Formula, Symmetry, Functional, Remark, Orientationally averaged linear TEC α at T = 300 K (GGA-PBEsol) [×10⁻⁶ K⁻¹], "Average αL (PBEsol, 300–1000 K) [×10⁻⁶ K⁻¹]", "Grüneisen γ (PBEsol, 300 K)", PBEsol thermal pressure coefficient at 300 K [MPa/K]
Ni₆Al₂B, Fm3̄m, "PBEsol, quasi-harmonic to first order", -, 9.9, 11.0, 1.77, 5.96
Nd3Te4, I-43d, "PBEsol, quasi-harmonic to first order", -, 17.0, 17.4, 2.22, 3.10
MnSn₂, I4/mcm, "PBEsol, quasi-harmonic to first order", relaxed again to a volume 10% smaller than its try's, 17.4, 17.6, 1.86, 3.94
Ti₄N₃, Pm3̄m, "PBEsol, quasi-harmonic to first order", -, 6.8, 8.3, 1.64, 5.12